Simulation summary

SnSe, 2D slab; r²SCAN; calculated smallest direct gap 1.177 eV
ordered ScTe₀.₅Se₀.₅ in P3m1, No. 156, (0001) biaxial strain, ε = +0.8%; PBE+D3(BJ); E_strain 0.793 meV/atom; average in-plane stress (σxx + σyy)/2 (tensile > 0) 0.726 GPa